Calculations on Ba$_{4}$Co$_{3}$NbO$_{12}$ in P1 with r2SCAN+U shifted to the HSE06 gap yield a n(0) of 2.35, a high-frequency dielectric constant ε$_{∞}$ of 5.54, an index of refraction n for 589 nm light of 2.52, a long-wavelength refractive-index anisotropy of 0.132, a birefringence Δn at 589 nm of 0.189 and an optical absorption edge at 1 μm⁻¹ (direct transitions only) of 2.53 eV.
Calculations on Sc$_{2}$FeCoGa$_{4}$ in Pm with DFT (r2SCAN) yield a shortest Co–Ga bond length of 2.45 Å, a shortest Fe–Ga bond length of 2.47 Å, a shortest Sc–Co bond length of 2.72 Å and a shortest Sc–Fe bond length of 2.77 Å.
Calculations on ZrTa$_{3}$Si$_{2}$ in Fmm2 with DFT (r2SCAN) yield a bulk modulus B$_{0}$ of 200 GPa.
With r2SCAN+U, we obtain for Sr$_{4}$CrTa$_{3}$O$_{12}$ in Im-3m a m(Cr) of 2.26 μB and a m(Ta) of -0.23 μB.